First-principles data

[DFT-PBEsol] monoclinic Ga5Al2P3Sb4 (Cm), Ge_{Ga} defect (site 3 of 5), on 1 of 15 sublattice sites (remark: doubtful): net spin magnetization integrated over the cell = 0.263 μB, maximum spin magnetic moment on a single atom = 0.030 μB
[DFT-r2SCAN] cubic K2NiPbN6O12 (Fm-3), P_{N} defect, on 1 of 12 sublattice sites: net spin magnetization integrated over the cell = 4 μB, maximum spin magnetic moment on a single atom = 1.520 μB
[PBEsol+U] rhombohedral YCuF6 (R-3), neutral Y_{Cu} defect, 32-atom simulation cell: net spin magnetization integrated over the cell = 6 μB, maximum spin magnetic moment on a single atom = 1.147 μB
[HISS] tetragonal LaNiO2 (P4/mmm), Cr_{Ni} defect, on 1 of 8 sublattice sites: net spin magnetization integrated over the cell = 2.931 μB, maximum spin magnetic moment on a single atom = 3.029 μB
[mTASK] triclinic Mg2CuAs2O8 (P-1), neutral V_{O} defect (site 1 of 4), 26-atom simulation cell: net spin magnetization integrated over the cell = 2 μB, maximum spin magnetic moment on a single atom = 0.699 μB
[DFT-PBEsol] monoclinic AgCu4F8 (C2/m), neutral Ag_{Cu} defect (site 1 of 2), 26-atom simulation cell: net spin magnetization integrated over the cell = 5.998 μB, maximum spin magnetic moment on a single atom = 0.648 μB
[rev-vdW-DF2] trigonal W2Mo2S5Te3 (P3m1), Bi_{Te} defect (site 3 of 3), on 1 of 9 sublattice sites (remark: doubtful: the moment doesn't fit the electron count, so bands are partly filled on this k-mesh): net spin magnetization integrated over the cell = 0.527 μB, maximum spin magnetic moment on a single atom = 0.092 μB
[MS2] spinel ZnGa2O4 (Fd-3m), Re_{Ga} defect, with 25% rhenium (remark: doubtful: the moment doesn't fit the electron count, so bands are partly filled on this k-mesh): net spin magnetization integrated over the cell = 2.139 μB, maximum spin magnetic moment on a single atom = 1.699 μB
[DFT-HSE06] Zr2Ti2VN5 (R3m), S substituting for N (next to 3 V and 3 Zr), 1 in 20 (remark: doubtful: the cells may be in different spin or electronic states, so their differences needn't come from the stated change): net spin magnetization integrated over the cell = 0.980 μB, maximum spin magnetic moment on a single atom = 1.951 μB
[DFT-PBEsol] cubic MnAl (Pm-3m), Bi_{Mn} defect, on 1 of 16 sublattice sites (remark: doubtful): net spin magnetization integrated over the cell = 25.25 μB
[r2SCAN+rVV10] n = 2 Ruddlesden–Popper Sr3Ti2O7, Mo_{Sr} defect (12-fold site), on 1 of 12 sublattice sites: net spin magnetization integrated over the cell = 4 μB, maximum spin magnetic moment on a single atom = 2.721 μB
[DFT-r2SCAN] L12 PtNi3 (Pm-3m): net spin magnetization integrated over the cell = 22.84 μB, maximum spin magnetic moment on a single atom = 0.879 μB
[DFT-PBEsol] delafossite YCuO2 (R-3m), Rh substituting for Cu, 1 in 7: net spin magnetization integrated over the cell = 2 μB, maximum spin magnetic moment on a single atom = 1.222 μB
[DFT-HSE06] Cd2Zn3S2Te3 (Cm), In substituting for Cd (next to 4 Te), 1 in 6 (remark: doubtful): net spin magnetization integrated over the cell = 0.500 μB, maximum spin magnetic moment on a single atom = 0.107 μB
[DFT-PBEsol] orthorhombic CaGe2O5, Ag_{Ca} defect, on 1 of 4 sublattice sites: net spin magnetization integrated over the cell = 1 μB, maximum spin magnetic moment on a single atom = 0.426 μB
[DFT-r2SCAN] monoclinic Ge2N2O (Cm), Li_{Ge} defect, on 1 of 12 sublattice sites: net spin magnetization integrated over the cell = 3 μB, maximum spin magnetic moment on a single atom = 0.689 μB
[AM05] TiHf2NbO8 (Cmmm), neutral O vacancy (next to 2 Hf and 1 Nb), 24-atom cell: net spin magnetization integrated over the cell = 2 μB
[DFT-r2SCAN] Pd2Ni (I4/mmm), neutral Ni vacancy, 27-atom cell (remark: doubtful): net spin magnetization integrated over the cell = 13.96 μB
[optB88-vdW+U] orthorhombic MgMn2O4 (Fddd), Ti_{Mn} defect, on 1 of 8 sublattice sites: net spin magnetization integrated over the cell = 3.002 μB, maximum spin magnetic moment on a single atom = 4.561 μB
[DFT-PBEsol] monoclinic W3MoSe3Te5 (Cm), Nb_{W} defect (site 2 of 3), on 1 of 6 sublattice sites (remark: doubtful): net spin magnetization integrated over the cell = 0.337 μB, maximum spin magnetic moment on a single atom = 0.104 μB
[DFT (LDA)] trigonal Ru3IrCo3 (P3m1), Fe_{Co} defect (site 6 of 6), with 16.7% iron (remark: doubtful: the result may owe much to the strain of another method's geometry): net spin magnetization integrated over the cell = 8.869 μB, maximum spin magnetic moment on a single atom = 2.228 μB
[DFT-PBEsol] ZnInF5 (C2/c), neutral F vacancy (site 3 of 3), 28-atom cell (remark: doubtful: the moment doesn't fit the electron count, so bands are partly filled on this k-mesh): net spin magnetization integrated over the cell = 0.778 μB, maximum spin magnetic moment on a single atom = 0.132 μB
[DFT-PBEsol] LaFe3B4O12 (R32), S substituting for O (site 3 of 3), 8.33% S (remark: not the ground state): net spin magnetization integrated over the cell = 15 μB, maximum spin magnetic moment on a single atom = 3.907 μB
[HLE16] chalcopyrite ZnSiAs2 (I-42d), Co_{Zn} defect, on 1 of 8 sublattice sites: net spin magnetization integrated over the cell = 3.001 μB, maximum spin magnetic moment on a single atom = 2.111 μB